bare W(110), reaction HfCp2Me2 → Hf(C5H5)2Me* + Me* (HfCp2Me2 = bis(cyclopentadienyl)dimethylhafnium) at a full inhibitor layer of 3-hexyne (bound by hexyne → C6H9* + ½ H2; 3.4 per nm²), 1.48 nm² cell, gas at 10 Pa by transition-state theory on rev-vdW-DF2//r2SCAN+rVV10 (remark: not checked against measurements; a product has no bond to the surface, and might desorb; with estimated vibrations) -> log10 of the site-normalised net rate (s⁻¹) at 150 °C, parallel reactions not considered -32.6, log10 of the site-normalised net rate (s⁻¹) at 250 °C, parallel reactions not considered -27.2, log10 of the site-normalised net rate (s⁻¹) at 350 °C, parallel reactions not considered -24.3